Simulation summary

α-quartz SiO2(0001) with 9.7 geminal OH groups per nm², etch step (*O)2Si(OH)2 + HF(g) + NH3(g) → (*O)SiF(OH)2 + *OH + NH3(g) (HF breaking the Si-O back bond, with NH3 as the proton's relay), 1.44 nm² surface cell by rev-vdW-DF2//r2SCAN+rVV10 (remark: not checked against measurements; a proton is already shared or passed in the adsorbed state) → total binding energy of the two co-adsorbed molecules before reaction (negative if bound) -1.35 eV